[DFT-r2SCAN] VW in Cmmm, at the lattice parameters of TaW: density of states within about 0.2 eV of the Fermi level = 1.161 states/eV per atom, mean Fermi velocity = 3.948 10⁵ m/s, Drude plasma energy (mean over directions) = 6.133 eV, resistivity times mean free path, ρλ (mean over directions) = 6.638 10⁻¹⁶ Ω m²
[rVV10] Zr2SiAsTe2 in P-4m2, +0.75% biaxial strain in the (001) plane: density of states within about 0.2 eV of the Fermi level = 0.267 states/eV per atom, energy relative to the unstrained cell = 1.221 meV/atom, mean in-plane stress, positive in tension = 1.122 GPa